* TaReS4 in No. 187: r2SCAN+rVV10 formation energy -0.87 eV per atom
* GaBN2 in No. 160: WC formation energy -0.47 eV per atom
* ordered In0.8Al0.2N in No. 160: rev-vdW-DF2 formation energy -0.26 eV per atom
* MnFeGa2F10 in No. 12: DFT (PBE) formation energy -2.37 eV per atom
* ordered HgS0.5Te0.5 in No. 166: DFT (PBEsol) formation energy -0.04 eV per atom
* ordered Si3.5Ge1.5C2 in No. 160: rev-vdW-DF2 formation energy 0.17 eV per atom
* Ga2BP3 in No. 156: DFT (r2SCAN) formation energy -0.26 eV per atom
* CoCdCr4O8 in F-43m: DFT (PBEsol) (remark: not the ground state) formation energy -1.67 eV per atom